{"formula": "wurtzite GaN", "sg": "P63mc", "case": "Mg on Ga's site next to interstitial F, charge -1, spin 1/2, about Cs symmetry, nucleus: Ga with 4 N at 1.89 to 1.96 Å, 1.89 Å from the atom with the most spin", "xc": "r2SCAN on HSE06 geometries", "⁶⁹Ga quadrupole coupling constant [MHz]": 18.5, "Voronoi atomic spin population ρ [electrons]": -0.004}
{"formula": "beta-Si3N4 (0001) surface, 6.0 NH2/nm² + 6.0 NH/nm²", "case": "reaction N-H* + Sb(NMe2)3 → N-Sb(NMe2)2* + HNMe2 (first ligand exchange), 1.50 nm² simulation cell", "xc": "r2SCAN+rVV10", "remark": "not checked against measurements", "reactant adsorption energy (negative if bound) [eV]": -0.66, "reaction energy from separated reactants to separated products [eV]": -0.51, "reaction energy for the lowest-energy site found, between separated reactants and separated products [eV]": -0.57, "energy of the adsorbed products relative to the separated reactants, before desorption [eV]": -0.15}
{"formula": "Si(100)-(2×1):Br with one Br on each dimer atom", "case": "etch step (*Si)2SiBr2 → the surface without it + SiBr2(g) (SiBr2 leaving; once the site has reacted with 1 Br2), in-plane supercell area: 1.18 nm2", "xc": "transition-state theory on RPBE//r2SCAN+rVV10", "remark": "r2SCAN+rVV10 missed its lab check on barriers; includes the strain of a crowded layer; one ligand starts as a bridge to another atom; other bonds change too", "log10 of the first-order rate constant k (s⁻¹) for crossing the barrier at 25 °C": -0.2, "log10 of the first-order rate constant k (s⁻¹) for crossing the barrier at 250 °C": 5.5, "log10 of the first-order rate constant k (s⁻¹) for crossing the barrier at 600 °C": 8.5}
{"formula": "ZrO2 + 6.25 at.% Mg + 12.5 at.% Nb (cation basis), orthorhombic Pbca, antipolar", "case": "stress-free, Zr26Nb4Mg2O64 SQS supercell, one configuration", "xc": "DFT (LDA)", "remark": "not checked against measurements", "smallest of the three pseudocubic lattice parameters [Å]": 4.958, "intermediate pseudocubic lattice parameter [Å]": 5.009, "longest pseudocubic lattice parameter [Å]": 5.183}
{"formula": "borosilicate glass with an atomic ratio B:Si = 4:15 (modeled as Si30B8O72)", "case": "reaction Si-O + H2 → Si-H + H-O of one molecule with one Si-O bond, attack at the Si of one SiO4 unit, 1.62 Å bond taken as typical, leaving O shared by 2 Si with a bridging angle of 136°", "xc": "rev-vdW-DF2 on r2SCAN+rVV10 geometries", "remark": "barely checked against measurements; the glass is a bond-switching model; probably about 0.2 eV too low, to judge by coupled cluster on molecules", "TS energy (relative to the isolated molecule and bare glass) [eV]": 2.63, "activation energy Ea from the lowest-energy pre-reaction state at the bond [eV]": 2.48}
{"formula": "solid Fe(C16H23Si)2 (C16H23Si has SMILES CC(C)(C)c1c[c-]([Si](C)(C)C)c2ccccc12)", "case": "molecular solid with P21/c symmetry, 4-formula-unit primitive cell, idealized ordered version of a disordered crystal", "xc": "rev-vdW-DF2", "Fe-C bond length (avg.) [Å]": 2.091, "closest intermolecular C···H contact [Å]": 2.71, "nearest H–H distance between neighbouring molecules [Å]": 2.21, "nearest C–C distance between neighbouring molecules [Å]": 3.45}
{"formula": "α-cristobalite SiO2(101) with 4.9 single silanols per nm²", "case": "reaction O-H* + Al(iBu)3 → O-Al(iBu)2* + isobutane (first ligand exchange), 1.63 nm² cell", "xc": "RPBE//r2SCAN+rVV10", "remark": "r2SCAN+rVV10 missed its lab check on barriers", "intrinsic activation energy (adsorbed state to transition state) [eV]": 0.41, "TS energy relative to isolated reactants [eV]": 0.73, "reverse energy barrier from the product state before desorption [eV]": 2.11, "effective barrier with desorption included (largest climb from any state to a later one along the reaction path) [eV]": 0.73}
{"formula": "an extra W atom in amorphous GeSe", "case": "charge +1, mean over cells' lowest sites", "xc": "DFT (r2SCAN)", "remark": "a learned potential made the glass", "Bader charge of W [e]": 1.01, "total magnetic moment [μB]": 1}
{"formula": "bare bixbyite Y2O3(111)", "case": "etch step *Y + *OH + HBr(g) → *Y-Br + H2O(g) (HBr turning OH into H2O; once the site has reacted with 1 HBr), 1.94 nm² cell", "xc": "r2SCAN+rVV10", "final-state length of the newly formed Y–Br bond [Å]": 2.95}
{"formula": "Ag diffusion along the Σ17 (410)[001] symmetric tilt grain boundary in fcc Cu", "xc": "DFT (r2SCAN)", "remark": "this method missed its lab check; may depend on the cell's width", "activation energy for diffusion along [001] (including any defect formation energy) [eV]": 1.39, "activation energy in the easiest direction minus the bulk value [eV]": -0.41, "difference between grain-boundary and bulk activation energies plus segregation energy (lowest-barrier direction) [eV]": -1.28}
{"formula": "MFM capacitor at V = 0 (film: Pca21 Hf0.5Zr0.5O2 (001), both electrodes: W (110))", "case": "8 cation layers thick, ordered alloy under +1% biaxial strain, bcc W strained to match the film, abrupt interfaces, single domain, polarization relative to cubic fluorite", "xc": "r2SCAN+rVV10", "remark": "not checked against measurements", "out-of-plane internal field E_int in the film (positive if parallel to the polarization) [MV/cm]": 3.1}
{"formula": "A-La2O3", "case": "N_O-N_O associate, charge -1, spin 1/2, on the O site with 6 La at a mean 2.73 Å and the O site with 4 La at a mean 2.39 Å, about Cs symmetry, nucleus: La with 6 O at 2.37 to 2.76 Å and 1 N at 2.75 Å, 2.75 Å from the atom with the most spin", "xc": "hybrid DFT (HSE06)", "remark": "this charge is never the stable one; the isotropic part lacks core polarization", "smallest-magnitude principal value of the ¹³⁹La hyperfine tensor [MHz]": -16.4, "lanthanum-139 principal hyperfine constant A2 (second largest in magnitude) [MHz]": -20.1, "largest-magnitude principal value of the ¹³⁹La hyperfine tensor [MHz]": -24.9}
{"formula": "W(110), with half a layer of O in threefold hollows (2×1)", "case": "O atom (in O2Ru; bonded to Ru, and to 2 W of the surface) of reacted RuO4 (split into O2Ru (on W) and 2 × O (on W)), coverage 0.88 per nm²", "xc": "r2SCAN+rVV10", "remark": "other products may be lower", "r(O-Ru) [Å]": 1.96, "length of the shortest bond from oxygen to surface tungsten [Å]": 2.04, "distance from O to the farthest surface W atom bonded to it [Å]": 2.15, "height h above the top non-H atom of the adsorbate-free slab [Å]": 0.5}
{"formula": "RP Sr4Sn3O10", "case": "stress-free cell, P21/c, ideal RP setting with a ≤ b, monodomain state at 0 K, mechanically clamped", "xc": "DFT-PBEsol", "remark": "not checked against measurements; the Ruddlesden-Popper cell can't hold tilts that may lower it", "dielectric constant along b between fields of ±1 MV/cm": 17.7, "electric-field-induced polarisation in the b direction under 1 MV/cm [μC cm⁻²]": 1.48, "energy storage density at 1 MV/cm along b [J/cm³]": 0.74}
{"formula": "hydroxylated monoclinic HfO2(-111), with 2.3 terminal OH and 2.3 bridging OH per nm²", "case": "C atom (bonded to 3 H and C) of intact adsorbed RuCpEt(CO)2, coverage 0.76 per nm²", "xc": "PBEsol ΔSCF on r2SCAN+rVV10 geometries", "remark": "its lab check passed, but had no case like this", "C 1s binding energy (referenced to the vacuum level of the adsorbate-free surface, calibrated to one measured line) [eV]": 289.66}
{"formula": "Ge(001)-(2×1):H", "case": "reaction Si2H6(g) + H* → Si2H5* + H2(g) (exchange with a surface group; the molecule's Si atom gives one of its own H atoms to the leaving group, and takes the surface's) at a surface Sn atom next to Ge, 2.56 nm² simulation cell", "xc": "RPBE//r2SCAN+rVV10", "remark": "not checked against measurements", "ΔE‡ (from the adsorbed state) [eV]": 1.94, "ETS relative to separated reactants [eV]": 2.28, "energy barrier of the reverse surface reaction, from adsorbed products [eV]": 2.32, "overall reaction barrier, maximum energy rise from any state to a subsequent state, including product desorption [eV]": 2.28}